DFT results

| Compound | Symmetry | System | Functional | Result |
|---|---|---|---|---|
| SmLuO3 | Pnma | - | DFT-r2SCAN | ρ 8.84 g/cm^3; signed distance to the hull of all other phases (positive above) 31 meV atom⁻¹ |
| Tm3Al4 | Cmcm | - | DFT-r2SCAN | ρ 6.50 g/cm^3; signed distance to the hull of all other phases (positive above) 79 meV atom⁻¹; density of states at the Fermi energy 0.61 per eV per atom |
| Al3LuC3 | No. 194 | - | DFT-r2SCAN | ρ 5.73 g/cm^3; signed distance to the hull of all other phases (positive above) -85 meV atom⁻¹; cohesive energy 5.89 eV/atom |
| ordered Rb1.75NaLi0.25CeF6 | No. 1 | - | r2SCAN+U | ρ 3.88 g/cm^3; signed distance to the hull of all other phases (positive above) 61 meV atom⁻¹ |
| AlCu3Se4 | No. 121 | - | DFT-r2SCAN | ρ 5.29 g/cm^3; signed distance to the hull of all other phases (positive above) 2 meV atom⁻¹; cohesive energy 3.66 eV/atom; density of states at the Fermi energy 0.75 per eV per atom |
| U2Ru5In | Pbam | - | DFT-r2SCAN | ρ 13.75 g/cm^3; signed distance to the hull of all other phases (positive above) -3 meV atom⁻¹; cohesive energy 5.93 eV/atom; density of states at the Fermi energy 0.70 per eV per atom |
| V16NSe15 | No. 8 | - | DFT-r2SCAN | ρ 5.88 g/cm^3; signed distance to the hull of all other phases (positive above) 78 meV atom⁻¹; cohesive energy 4.67 eV/atom |
| MoSc3O6 | No. 148 | - | r2SCAN+U | ρ 4.50 g/cm^3; signed distance to the hull of all other phases (positive above) 18 meV atom⁻¹ |
| Zn4Ti | No. 87 | spin polarization neglected | r2SCAN+rVV10 | ρ 7.10 g/cm^3; cohesive energy 2.36 eV/atom; density of states at the Fermi energy 0.701 per eV per atom |
| Zr5SiSb3 | No. 193 | - | r2SCAN+rVV10 | ρ 7.54 g/cm^3; signed distance to the hull of all other phases (positive above) -27 meV atom⁻¹; cohesive energy 5.72 eV/atom; density of states at the Fermi energy 0.41 per eV per atom |
| Lu24Cu7NbO48 | P1 | - | r2SCAN+U | ρ 9.30 g/cm^3; signed distance to the hull of all other phases (positive above) 51 meV atom⁻¹ |
| CrMn6SnN2 | P4/mmm | - | DFT-r2SCAN | ρ 6.66 g/cm^3; signed distance to the hull of all other phases (positive above) 37 meV atom⁻¹; cohesive energy 3.88 eV/atom; density of states at the Fermi energy 0.43 per eV per atom |
| ZrAgRbS3 | No. 11 | - | DFT-r2SCAN | ρ 4.23 g/cm^3; signed distance to the hull of all other phases (positive above) -32 meV atom⁻¹; cohesive energy 4.42 eV/atom |
| Lu11Y12HfO48 | No. 1 | - | DFT-r2SCAN | ρ 7.28 g/cm^3; signed distance to the hull of all other phases (positive above) 40 meV atom⁻¹; cohesive energy 6.54 eV/atom |
| Tb2Pb2O7 | No. 227 | - | DFT-r2SCAN | ρ 9.20 g/cm^3; signed distance to the hull of all other phases (positive above) -50 meV atom⁻¹ |
| ordered Hg0.25Cd0.75O | No. 31 | - | DFT-r2SCAN | ρ 7.53 g/cm^3; signed distance to the hull of all other phases (positive above) 113 meV atom⁻¹; cohesive energy 2.82 eV/atom |